{"compound": "C₄Br₄S₃", "space_group": "P1̄, #2", "system": "under an applied pressure of 3 GPa", "method": "r2SCAN+D3(BJ)", "electron band mass [m_0]": 1.16}
{"compound": "Na₂TlPO₄", "space_group": "I4̄2m, #121", "method": "DFT-r2SCAN", "electron band mass [m_0]": 0.67}
{"compound": "C₄Br₂F₆Te", "space_group": "C2/c, #15", "system": "under an applied pressure of 4.5 GPa", "method": "r2SCAN+D3(BJ)", "electron band mass [m_0]": 2.50}
{"compound": "In₂Ga₃As₅", "space_group": "Imm2, #44", "method": "LAK", "electron band mass [m_0]": 0.03}
{"compound": "Sn₂SeTe", "system": "sheet", "method": "DFT (LDA)", "remark": "doubtful", "electron band mass [m_0]": 0.15}
{"compound": "SrGeF", "space_group": "R3̄m, #166", "system": "[11̄00], [112̄0] shear strain component = +6.75%", "method": "MGGAC", "electron band mass [m_0]": 0.33}
{"compound": "Pb₄H₆Cl₁₀Si₄", "space_group": "P1̄, #2", "system": "uniaxial ε_[100] = -3.6%, ε⊥ = 0", "method": "r2SCAN+D3(BJ)", "remark": "doubtful", "electron band mass [m_0]": 1.02}
{"compound": "LaYSi₂O₇", "space_group": "C2/c, #15", "system": "C2-type order, 33% pairs of dissimilar atoms", "method": "MGGAC", "electron band mass [m_0]": 0.62}